r²SCAN gives orthorhombic ScHfC (scandium hafnium carbide) [Pmmn, orthorhombic] an average Bader volume of Sc of 14.1 Å^3, an average Bader volume of Hf of 20.3 Å^3 and an average Bader volume of C of 16.3 Å^3.
r²SCAN predicts that hexagonal Th2ScB6C3 [P6/mmm, hexagonal] has a thorium electric field gradient (Vzz) of -12.1 ×10²¹ V/m², an asymmetry parameter η of the Th EFG tensor of 0.00, a magnitude of the Th quadrupole coupling constant of 910 MHz, a Th NQR frequency ν_NQR (highest line) of 273 MHz, a scandium electric field gradient (Vzz) of -0.13 ×10²¹ V/m² and an asymmetry parameter η of the Sc EFG tensor of 0.00.
r²SCAN predicts that triclinic RbPt(SO4)2 [P-1, triclinic] has a magnitude of the Pt spin magnetic moment with spin-orbit coupling of 0.31 Bohr magnetons.
r²SCAN predicts that monoclinic Rb5PuO6 (rubidium plutonium oxide) [C2/m, monoclinic] has a magnitude of the Pu spin magnetic moment with spin-orbit coupling of 1.11 Bohr magnetons and a net μ_spin (SOC) of 0.96 μB per formula unit.
r2SCAN+U predicts that MnAsO4 [P21/c] has a G-modulus of 46.0 GPa, an E of 114 GPa, a Poisson's coefficient ν of 0.24, a crystallographic density Dx of 4.46 g/cm³, a bulk modulus under hydrostatic loading of 62.8 GPa and a universal anisotropy of 0.99.
r2SCAN+rVV10 gives monoclinic ordered Na0.5Li0.5ZnCl3 [C2/c, monoclinic] an energy separation between the two highest valence bands of 0.18 eV.
r²SCAN predicts that Cu3(AsO4)2 [P-1] has an arsenic electric field gradient (Vzz) of -7.02 ×10²¹ V/m², an asymmetry parameter η of the As EFG tensor of 0.64, a magnitude of the As quadrupole coupling constant of 52.8 MHz and an As NQR frequency ν_NQR (highest line) of 28.2 MHz.
r2SCAN+U predicts that rhombohedral Rb2KPu3O12 (rubidium potassium plutonium oxide) [R-3m, rhombohedral] has a saturation magnetization of 0.037 T.